First-principles data

[r²SCAN+rVV10 shifted to the HSE06 gap] CsErGeSe3 (P21/m): refractive index at long wavelengths = 2.58, electronic permittivity = 6.63, refractive index at 589 nm = 3.04, birefringence at long wavelengths = 0.451, birefringence at 589 nm = 1.278, onset of direct absorption at 1 per μm = 1.68 eV
[r²SCAN+rVV10 shifted to the HSE06 gap] CsCd2Zn2As3 (P4mm): refractive index at long wavelengths = 3.29, electronic permittivity = 10.8, refractive index at 589 nm = 3.89, birefringence at long wavelengths = 0.141, birefringence at 589 nm = 0.162, onset of direct absorption at 1 per μm = 1.39 eV
[r²SCAN shifted to the HSE06 gap] Na3WO4Cl (P4/nmm): refractive index at long wavelengths = 1.69, electronic permittivity = 2.84, refractive index at 589 nm = 1.71, birefringence at long wavelengths = 0.024, birefringence at 589 nm = 0.025, Abbe number = 42
[r²SCAN shifted to the HSE06 gap] Dy3CoAlS7 (P63): refractive index at long wavelengths = 2.50, electronic permittivity = 6.27, refractive index at 589 nm = 2.88, birefringence at long wavelengths = 0.103, birefringence at 589 nm = 0.759, onset of direct absorption at 1 per μm = 2.11 eV
[r²SCAN shifted to the HSE06 gap] NaPm(SO4)2 (P21/m): refractive index at long wavelengths = 1.63, electronic permittivity = 2.65, refractive index at 589 nm = 1.64, birefringence at long wavelengths = 0.057, birefringence at 589 nm = 0.060, Abbe number = 72
[r²SCAN+U shifted to the HSE06 gap] CrSbO5 (C2/c): refractive index at long wavelengths = 2.07, electronic permittivity = 4.27, refractive index at 589 nm = 2.18, birefringence at long wavelengths = 0.128, birefringence at 589 nm = 0.173, onset of direct absorption at 1 per μm = 2.56 eV
[r²SCAN shifted to the HSE06 gap] zirconium(IV) nitride (Zr3N4) (Fd-3m): refractive index at long wavelengths = 2.84, electronic permittivity = 8.05, refractive index at 589 nm = 3.28, onset of direct absorption at 1 per μm = 2.12 eV, calculated onset above band gap = 0.53 eV, onset of direct absorption at 10 per μm = 2.34 eV; vs expt.: Zr3N4 (phase not stated): refractive index = 3.2
[r²SCAN shifted to the HSE06 gap] Li2TlHgF8 (I-4m2): refractive index at long wavelengths = 1.88, electronic permittivity = 3.54, refractive index at 589 nm = 1.75, birefringence at long wavelengths = 0.473, birefringence at 589 nm = 0.155, onset of direct absorption at 1 per μm = 1.87 eV
[r²SCAN+rVV10 shifted to the HSE06 gap] Ag2ScAlTe4 (I-4): refractive index at long wavelengths = 2.71, electronic permittivity = 7.32, refractive index at 589 nm = 3.10, birefringence at long wavelengths = 0.003, birefringence at 589 nm = 0.031, onset of direct absorption at 1 per μm = 2.51 eV
[r²SCAN+rVV10 shifted to the HSE06 gap] AuOsBr6 (C2/m): refractive index at long wavelengths = 2.82, electronic permittivity = 7.92, refractive index at 589 nm = 2.71, birefringence at long wavelengths = 0.764, birefringence at 589 nm = 1.374, onset of direct absorption at 1 per μm = 1.32 eV
[r²SCAN shifted to the HSE06 gap] KLiTiO3 (Cmcm): refractive index at long wavelengths = 1.85, electronic permittivity = 3.42, refractive index at 589 nm = 1.88, birefringence at long wavelengths = 0.088, birefringence at 589 nm = 0.093, Abbe number = 36
[r²SCAN shifted to the HSE06 gap] NaSm3SiS7 (P63): refractive index at long wavelengths = 2.47, electronic permittivity = 6.11, refractive index at 589 nm = 2.60, birefringence at long wavelengths = 0.008, birefringence at 589 nm = 0.005, Abbe number = 15
[r²SCAN shifted to the HSE06 gap + spin-orbit coupling] CsCuPo (C2/m): refractive index at long wavelengths = 2.66, electronic permittivity = 7.05, refractive index at 589 nm = 2.81, birefringence at long wavelengths = 0.686, birefringence at 589 nm = 0.651, onset of direct absorption at 1 per μm = 0.73 eV
[r²SCAN+U shifted to the HSE06 gap] Zn2FeTa2O8 (C2/c): refractive index at long wavelengths = 2.11, electronic permittivity = 4.45, refractive index at 589 nm = 2.17, birefringence at long wavelengths = 0.038, birefringence at 589 nm = 0.036, Abbe number = 26
[r²SCAN shifted to the HSE06 gap] Li2AgAlF6 (R3): refractive index at long wavelengths = 1.46, electronic permittivity = 2.12, refractive index at 589 nm = 1.46, birefringence at long wavelengths = 0.001, birefringence at 589 nm = 0.001, Abbe number = 91
[r²SCAN shifted to the HSE06 gap + spin-orbit coupling] PbBiIO6 (P312): refractive index at long wavelengths = 2.21, electronic permittivity = 4.89, refractive index at 589 nm = 2.33, birefringence at long wavelengths = 0.155, birefringence at 589 nm = 0.184, Abbe number = 12
[r²SCAN+rVV10 shifted to the HSE06 gap] C12H9F6N4P (P21): refractive index at long wavelengths = 1.65, electronic permittivity = 2.73, refractive index at 589 nm = 1.69, birefringence at long wavelengths = 0.212, birefringence at 589 nm = 0.237, Abbe number = 26
[r²SCAN+rVV10 shifted to the HSE06 gap] C11H18N8O3 (Pmn21): refractive index at long wavelengths = 1.65, electronic permittivity = 2.73, refractive index at 589 nm = 1.68, birefringence at long wavelengths = 0.167, birefringence at 589 nm = 0.181, Abbe number = 37
[r²SCAN+rVV10 shifted to the HSE06 gap] osmium tetracarbonyl dichloride (OsC4O4Cl2) (C2/c): refractive index at long wavelengths = 1.87, electronic permittivity = 3.50, refractive index at 589 nm = 1.92, birefringence at long wavelengths = 0.038, birefringence at 589 nm = 0.046, Abbe number = 25
[r²SCAN+rVV10 shifted to the HSE06 gap] C20H13Br2P (P-1): refractive index at long wavelengths = 1.90, electronic permittivity = 3.60, refractive index at 589 nm = 1.97, birefringence at long wavelengths = 0.229, birefringence at 589 nm = 0.280, Abbe number = 16
[r²SCAN+rVV10 shifted to the HSE06 gap] HgBrF5 (C2/c): refractive index at long wavelengths = 1.86, electronic permittivity = 3.44, refractive index at 589 nm = 1.90, birefringence at long wavelengths = 0.426, birefringence at 589 nm = 0.460, Abbe number = 29
[r²SCAN+rVV10 shifted to the HSE06 gap] KNaPuCl6 (P-31c): refractive index at long wavelengths = 1.68, electronic permittivity = 2.81, refractive index at 589 nm = 1.71, birefringence at long wavelengths = 0.039, birefringence at 589 nm = 0.048, Abbe number = 25
[r²SCAN shifted to the HSE06 gap] Rb2ScInO4 (P-3m1): refractive index at long wavelengths = 1.90, electronic permittivity = 3.60, refractive index at 589 nm = 1.93, birefringence at long wavelengths = 0.067, birefringence at 589 nm = 0.072, Abbe number = 35
[r²SCAN shifted to the HSE06 gap] MgCdGe2P4 (I-4): refractive index at long wavelengths = 3.02, electronic permittivity = 9.13, refractive index at 589 nm = 3.48, birefringence at long wavelengths = 0.018, birefringence at 589 nm = 0.087, onset of direct absorption at 1 per μm = 2.32 eV
[r²SCAN shifted to the HSE06 gap] MgGe(PO4)2 (C2/m): refractive index at long wavelengths = 1.68, electronic permittivity = 2.83, refractive index at 589 nm = 1.69, birefringence at long wavelengths = 0.030, birefringence at 589 nm = 0.030, Abbe number = 75
[r²SCAN+rVV10 shifted to the HSE06 gap] K2BaCdBiSb (Pmc21): refractive index at long wavelengths = 3.34, electronic permittivity = 11.2, refractive index at 589 nm = 3.90, birefringence at long wavelengths = 0.318, birefringence at 589 nm = 0.509, onset of direct absorption at 1 per μm = 0.53 eV
[r²SCAN+U shifted to the HSE06 gap] Na2CdNiCl6 (R3): refractive index at long wavelengths = 1.78, electronic permittivity = 3.16, refractive index at 589 nm = 1.81, birefringence at long wavelengths = 0.002, birefringence at 589 nm = 0.004, Abbe number = 30
[r²SCAN+rVV10 shifted to the HSE06 gap] Cs2ZrSe3 (Cmcm): refractive index at long wavelengths = 2.23, electronic permittivity = 4.95, refractive index at 589 nm = 2.59, birefringence at long wavelengths = 0.199, birefringence at 589 nm = 0.811, onset of direct absorption at 1 per μm = 2.15 eV
[r²SCAN shifted to the HSE06 gap] SrMn2S4 (Fdd2): refractive index at long wavelengths = 2.77, electronic permittivity = 7.68, refractive index at 589 nm = 3.00, birefringence at long wavelengths = 0.598, birefringence at 589 nm = 1.402, onset of direct absorption at 1 per μm = 1.40 eV
[r²SCAN shifted to the HSE06 gap + spin-orbit coupling] BiHP4O12 (P-1): refractive index at long wavelengths = 1.69, electronic permittivity = 2.87, refractive index at 589 nm = 1.72, birefringence at long wavelengths = 0.042, birefringence at 589 nm = 0.044, Abbe number = 45
[r²SCAN+rVV10 shifted to the HSE06 gap] KUSe3S (P21/m): refractive index at long wavelengths = 2.82, electronic permittivity = 7.96, refractive index at 589 nm = 3.63, birefringence at long wavelengths = 0.602, birefringence at 589 nm = 1.459, onset of direct absorption at 1 per μm = 1.67 eV
[r²SCAN+rVV10 shifted to the HSE06 gap] CsAgGa2Cl8 (P-3): refractive index at long wavelengths = 1.74, electronic permittivity = 3.04, refractive index at 589 nm = 1.77, birefringence at long wavelengths = 0.009, birefringence at 589 nm = 0.010, Abbe number = 42